Simulation summary

Crystal & Symmetry & Case & Functional & Remark & Result \\
\hline
Al2CuRu & P4/mmm, no. 123 & -2% isotropic strain within the (100) plane & GGA-PBE & - & calculated E_gap 0.0 eV \\
Au2H2PCl & Pm, no. 6 & - & MACE-MPA-0 (machine-learned potential) & doubtful: it includes the strain energy of another functional's geometry & formation energy per atom 0.0 eV/atom \\